gaseous Zr(NMe2)3(SMe)⁺, doublet, cation of: tris(dimethylamido)(methanethiolato)zirconium
functional: ωB97X-D3(BJ)
largest N-Zr-S angle: 118 degrees

alpha-Al2O3, C–vacancy complex (C_Al–V_Al), charge +3, spin 5/2, about C1 symmetry, nucleus: O with 3 Al at 1.86 to 1.94 Å, 8.9 Å from the atom with the most spin, mean of 2 alike
functional: PBEsol on HSE06 geometries
isotropic ¹⁷O hyperfine coupling a: -4.89 MHz
axial ¹⁷O hyperfine coupling b (A∥ = a + 2b): -17.5 MHz
quadrupole coupling eQVzz/h of ¹⁷O: -8.38 MHz
net spin on the atom (in its Voronoi cell): 0.578 electrons

AlN(0001) surface with three F atoms per four surface Al atoms, C atom (in C2H6In; bonded to 3 H and In, and to Al of the surface) of reacted InMe3 (split into C2H6In (on Al and F) and CH3 (on Al)), surface concentration Γ = 1.00 nm⁻²
functional: PBEsol ΔSCF on r2SCAN+rVV10 geometries
remark: not checked against measurements; the slab has an unscreened polarization field; other products may be lower
core-level C 1s binding-energy shift (relative to C bonded to 3 H and In in gaseous InMe3): 1.07 eV

β-Si3N4(0001) with NH2 and NH coverages of 6.0 and 6.0 nm⁻², band of the rock of NH2 bonded to Hf and Si (mixed with the twist of NH2 bonded to Hf and Si; one mode per cell) at the reacting site after the step N-H* + HfI4 → N-HfI3* + HI, supercell cross-section 1.5 nm²
functional: r2SCAN+rVV10
remark: the product may have lower forms; less sure, as it couples to atoms that were held
share of the named motion in the band: 28 %

monoclinic Ga2O3, Pb-for-Ga substitution, Ga site, CN = 6 (O), d_avg = 2.00 Å, M = 1 μB (q = 0), 0 μB (q = -1)
functional: DD-r2SCAN
remark: one charge is never the lowest (negative U); such values missed their lab check
vertical emission energy if radiative (electron capture at charge 0): 0.38 eV
vertical photoionization energy (electron release from charge -1): 2.67 eV

tantalum-doped Ga2O3 in the α (R-3c) phase (Ta on 6.25% of Ga sites, 2.6×10²¹ Ta atoms per cm³), periodic dopants in the neutral charge state, lattice vectors of the r2SCAN-relaxed undoped host, spin-orbit effects omitted
functional: HSE06 on r2SCAN geometries
remark: this method missed its lab check; dopant states pin the Fermi level, so the carrier count is an estimate
computed change in the band gap on doping (between the host-like band edges): 0.236 eV

slab model of the orthorhombic Pca21 HfO2 (111) surface (free-standing, 10 cation layers), P ∥ c, 4 H2O(ads) per face and 1 H⁺ transferred (+ face → − face) per 45 Å² cell
functional: r2SCAN on r2SCAN+rVV10 geometries
remark: not checked against measurements; some molecules are loosely bound and turn easily; sensitive to the arrangement of H
vacuum level at the polarization's positive face minus that at its negative face: 1.32 eV

amorphous In-Ga-O with In:Ga = 1:1, O atom (bonded to 1 In and 2 Ga; 2.50 Å from the defect) at interstitial H (charge -1; as a hydroxyl; nearest metals Ga at 2.3 Å, Ga at 2.5 Å, In at 2.6 Å, Ga at 2.6 Å and In at 2.9 Å)
functional: HSE06 on r2SCAN geometries
remark: such values missed their lab check; a learned potential made the glass; metals trap two of the electrons, and in HSE06 such forms are almost never as stable as charge +1; includes a lasting rearrangement of the glass
quadrupole coupling C_Q of ¹⁷O: 4.99 MHz

bare TiN(100), C atom (bonded to 2 H, N and C; C-N 1.48 Å, C-C 1.52 Å; one of 3 alike) of intact adsorbed Hf(NEtMe)4, coverage 0.56 per nm²
functional: r2SCAN+rVV10
bond length C-H: 1.10 Å
height above the adsorbate-free surface's top heavy atom: 2.7 Å

complexation reaction [Ce(H2O)8]³⁺ + C7H3NO4²⁻ = [Ce(C7H3NO4)(H2O)6]⁺ + 2 H2O in water, ligand, in any protonation state: dipicolinate
functional: ωB97M-V/SMD//B3LYP-D4 with no outer waters
remark: this method missed its lab check; the method's mean absolute error on like measurements is 9.3 log units
log10 of the binding constant at 25 °C: 19.7
standard Gibbs energy of reaction at 25 °C: -112.7 kJ/mol

bixbyite Y2O3 exposing an adsorbate-free (111) plane, O atom (in C2H5O; bonded to C, and to 2 Y of the surface) of reacted EtOH (split into C2H5O (on Y) and H (on O)), surface concentration Γ = 0.52 nm⁻²
functional: PBEsol ΔSCF on r2SCAN+rVV10 geometries
remark: its lab check passed, but had no case like this; other products may be lower
core-level O 1s binding energy (from the vacuum level of the adsorbate-free surface, calibrated to one measured line): 535.59 eV
core-level O 1s binding-energy shift (relative to the substrate's own line): 1.55 eV

amorphous In-Zn oxide (In:Zn = 1:2), O atom (bonded to 4 In; 3.43 Å from the defect) at an O vacancy holding two H (charge 0; as two H on metals; the missing O was bonded to 2 In and 2 Zn; nearest metals Zn at 1.9 Å, In at 2.4 Å, Zn at 2.6 Å, In at 2.8 Å and Zn at 3.0 Å)
functional: DFT-r2SCAN
remark: not checked against measurements; a learned potential made the glass; with the core hole its sign may differ
initial-state O 1s binding-energy shift (relative to its element's mean in the defect-free film): -0.07 eV
initial-state O 1s binding-energy shift (relative to the same atom without the defect): 0.02 eV

B1-phase GaN with Li occupying 12.5% and Ti occupying 25% of cation sites, relaxed lattice parameters and positions (zero stress), one Ga30Ti12Li6N48 SQS, no configurational averaging
functional: DFT (LDA)
remark: not checked against measurements
lattice constant a: 4.192 Å

Si dangling bond backed by C_2O in the interface region of SiO2 on the 3C-SiC(001) substrate, 0.8 Å into the 3C-SiC from interface 1, total charge 0, reaction: Si• + H2O → Si-OH + H
functional: r2SCAN + transition-state theory with a kT/h prefactor
remark: one path at one site in one model; the bonds that change differ from those named; a higher saddle may be missing; more than one step, with one saddle converged; not checked against measurements
log10 of the zero-point-corrected forward rate per second (at 125 °C): -13.8
log10 of the zero-point-corrected forward rate per second (at 400 °C): -2.7

orthorhombic Si2ON2 (space group Cmc2_1, no. 36), Bi-for-Si substitution
functional: DFT-r2SCAN
distance from the Bi atom to its nearest neighbour, N (charge -3): 2.26 Å
displacement of the Bi atom from the lattice site (charge -3): 1.67 Å

adsorbate-free Rh (111) facet, surface Rh atom (bonded to 9 Rh, and to Br of the adsorbate; level with the adsorbate-free surface's top heavy atom; one of 4 alike) beside intact adsorbed TiBr4, surface concentration Γ = 1.01 nm⁻²
functional: r2SCAN+rVV10
remark: partly dissociated, with a bond stretched by over 18%
shortest bond length Rh-Rh: 2.64 Å
longest bond length Rh-Rh: 2.73 Å
bond length Rh-Br (to the adsorbate): 2.64 Å

Ru at the Rh(111)/N-terminated wurtzite AlN(000-1) coincidence interface, area per solute 0.75 nm², supercell with 4:3 surface cells, rotation angle 30°, in-plane strains in AlN of -0.1% and -0.1%
functional: DFT-PBEsol
remark: the same calculation in r2SCAN missed its lab check; an idealized interface, with no sites tried inside the AlN
Rice-Wang change in the work of separation per solute atom (negative if embrittling) (solute on the Rh fracture surface): -0.01 eV

amorphous In-Ga oxide (In:Ga = 3:1), O atom (bonded to 4 In; to 3 In without the defect; 3.73 Å from the defect) at an O vacancy with one H 3.7 Å away (charge -1; as H on metal; the missing O was bonded to 2 In and 1 Ga; the metals nearest to the vacant site are In at 2.0 Å, In at 2.0 Å, In at 3.4 Å, In at 3.4 Å and In at 3.5 Å)
functional: DFT-r2SCAN
remark: not checked against measurements; a learned potential made the glass; metals trap two of the electrons, and in HSE06 such forms are almost never as stable as charge +1; without the cell's charged background, about 0.2 eV higher per unit of positive charge; with the core hole its sign may differ
initial-state O 1s binding-energy shift (relative to its element's mean in the defect-free film): -0.28 eV
initial-state O 1s binding-energy shift (relative to the same atom without the defect): 0.21 eV

cubic MgZn3Se4 (space group P-43m, no. 215), Sc-for-Mg substitution, chemically ordered alloy
functional: r2SCAN with HSE06 band edges + a polaron self-interaction correction
remark: such peaks were too low in GaN; this method missed its lab check on levels
emission peak if radiative (hole capture at charge 0): 2.14 eV

fluorinated wurtzite ZnO(10-10), with 11.9 F per nm², Cl atom (bonded to Hf, and to Zn of the surface) of intact adsorbed HfCl4, coverage 0.75 per nm²
functional: r2SCAN+rVV10
remark: the surface is metastable, as it has a lower form; at best metastable, as a reacted form is lower; a bond of the surface opens
bond length Cl-Hf: 2.42 Å
bond length Cl-Zn (to the surface): 2.47 Å
height above the adsorbate-free surface's top heavy atom: 0.2 Å

TS for the gas-phase reaction VOCl3 + CH3CH(CH3)OH → VO(CH3CH(CH3)O)Cl2 + HCl, a protolysis, singlet reaction channel
functional: ωB97X-D3(BJ)
V-Cl distance (breaking bond): 2.69 Å
V-Cl Mayer bond order (breaking bond): 0.48
H-O distance (breaking bond): 1.32 Å
H-O Mayer bond order (breaking bond): 0.27
V-O distance (forming bond): 1.86 Å
V-O Mayer bond order (forming bond): 0.74

extra nickel atom in amorphous SiO2 with an OH content of one group per six Si atoms, q = 0, average of the lowest-energy sites of the cells
functional: DFT-r2SCAN
remark: not checked against measurements; the glass is a bond-switching model; the glass settled further in some cells
solution energy (against bulk Ni): 2.20 eV
solution energy (against a free Ni atom): -2.39 eV

HfZrO4 (space group Pc, no. 7), Ga–W complex (Ga_Hf–W_Hf), polar orthorhombic phase, Hf and Zr in alternate (001) planes, charge -1, spin 1, about C1 symmetry, nucleus: O with 1 W at 2.05 Å, 1 Hf at 2.11 Å and 1 Zr at 2.15 Å, 2.05 Å from the atom with the most spin
functional: DFT-HSE06
isotropic ¹⁷O hyperfine coupling a: 2.53 MHz
axial ¹⁷O hyperfine coupling b (A∥ = a + 2b): 2.35 MHz
quadrupole coupling eQVzz/h of ¹⁷O: 2.69 MHz
field-gradient asymmetry η: 0.85
net spin on the atom (in its Voronoi cell): 0.077 electrons
net s spin on the atom (in its PAW sphere): -0.001 electrons

amorphous In-Ga-O with In:Ga = 2:1, Ga atom (with a share of the trapped electrons; neighbours O at 1.90, 1.92 and 1.92 Å; nearest metal Ga at 2.60 Å; 2.77 Å from the defect) at an O vacancy holding one H (charge -1; as H on metal; the missing O was bonded to 1 In and 2 Ga; nearest metals Ga at 1.8 Å, Ga at 2.0 Å, In at 2.4 Å, Ga at 2.8 Å and In at 3.1 Å)
functional: DFT-r2SCAN
remark: not checked against measurements; a learned potential made the glass; it may ionize in a larger cell; metals trap two of the electrons, and in HSE06 such forms are almost never as stable as charge +1; without the cell's charged background, about 0.2 eV higher per unit of positive charge; with the core hole its sign may differ
initial-state Ga 1s binding-energy shift (relative to its element's mean in the defect-free film): -0.01 eV
initial-state Ga 1s binding-energy shift (relative to the same atom without the defect): -0.04 eV

Hf at an Ir site in a-Ir45Ta55, avg. over sites
functional: PBEsol on r2SCAN geometries
remark: not checked against measurements; a learned potential made the glass; only 2 sites gave a value
substitution energy (against bulk Hf and bulk Ir): 0.83 eV

non-crystalline In–Ga–Zn oxide with [In]:[Ga]:[Zn] = 3:2:1, Ga atom (neighbours O at 1.81, 1.83, 1.84 and 1.90 Å; nearest metal Zn at 3.00 Å), sample 7, generated by quenching, no defect introduced
functional: r2SCAN ΔSCF
remark: not checked against measurements; a learned potential made the glass
core-level Ga 2p binding-energy shift (relative to its element's mean in the defect-free film): 0.21 eV

amorphous Ga-Zn-O with Ga:Zn = 2:1, Zn atom (neighbours O at 1.87, 1.91, 1.94 and 2.14 Å; nearest metal Ga at 2.76 Å), sample 4, generated by quenching, no defect introduced
functional: LAK ΔSCF on r2SCAN geometries
remark: not checked against measurements; a learned potential made the glass
core-level Zn 2p binding-energy shift (relative to its element's mean in the defect-free film): 0.25 eV

H-covered Ge(001)-2×1, reaction SiH2Cl2(g) + H* → SiHCl2* + H2(g) (exchange with a surface group; the two bonds swap partners) at a surface Sn atom next to Ge, periodic surface cell, 2.56 nm²
functional: transition-state theory on HSE06-D3(BJ)//r2SCAN+rVV10
remark: not checked against measurements; a lower path may exist
log10 of the rate of crossing the barrier in s⁻¹ (from the gas at 1 Torr, per free site, 300 °C): -13.5
log10 of the rate of crossing the barrier in s⁻¹ (from the gas at 1 Torr, per free site, 400 °C): -11.2
log10 of the rate of crossing the barrier in s⁻¹ (from the gas at 1 Torr, per free site, 500 °C): -9.5
log10 of the rate constant of crossing the barrier in s⁻¹ (from the adsorbed state, 300 °C): -5.7
log10 of the rate constant of crossing the barrier in s⁻¹ (from the adsorbed state, 400 °C): -3.0
log10 of the rate constant of crossing the barrier in s⁻¹ (from the adsorbed state, 500 °C): -1.0

amorphous SiO2 surface with 4.1 OH groups per nm², band of the Si-C stretch of CH2 bonded to C and Si (mixed with the skeletal bend at Si bonded to C, two Cl and O; symmetric Si-O stretch of O bonded to two Si; one mode per cell) at the reacting site after the step O-H* + Si(nPr)Cl3 → O-Si(nPr)Cl2* + HCl, supercell cross-section 1.5 nm²
functional: r2SCAN+rVV10
remark: one small patch, and a learned potential made the glass; the product may have lower forms
mean length of the stretching bonds: 1.839 Å
Cartesian force constant between the bond's two atoms (along the bond): 15.9 eV/Å²
share of the named motion in the band: 40 %

a-InGaZnO4 at a low density of 4.75 g/cm³, O atom (bonded to 1 In, 1 Ga and 1 Zn; 3.06 Å from the defect) at an O vacancy (charge 0; the missing O was bonded to 2 In and 1 Ga; nearest metals Ga at 1.4 Å, In at 2.0 Å, In at 2.0 Å, Ga at 3.1 Å and Zn at 3.1 Å)
functional: LAK on r2SCAN geometries
remark: such values missed their lab check; a learned potential made the glass
quadrupole coupling C_Q of ¹⁷O: 5.04 MHz

the gas-phase protolysis WO(OH)2F2 + H2O → WO(OH)3F + HF
functional: ωB97M-V//ωB97X-D3(BJ)
Eckart tunneling factor at the highest transition state (100 °C): 1
Eckart tunneling factor at the highest transition state (200 °C): 1
Eckart tunneling factor at the highest transition state (300 °C): 1
Eckart tunneling factor at the highest transition state (400 °C): 1

tetragonal P4mm PbZr0.5Ti0.5O3(001) ferroelectric capacitor with Pd(001) electrodes under short-circuit boundary conditions, 16 cation planes thick, ending in (Zr,Ti)O2 below and PbO above, ordered alloy, fcc Pd strained to fit the film, single domain, at the top electrode
functional: PBEsol with a finer k-mesh on r2SCAN+rVV10 geometries
remark: the same calculation in r2SCAN+rVV10 missed its lab check; sensitive to the k-mesh; sensitive to spin; an interface reacted; includes any change in the interface's bonding
change in the electron barrier on polarization switching (pointing away from the electrode minus toward it): -0.19 eV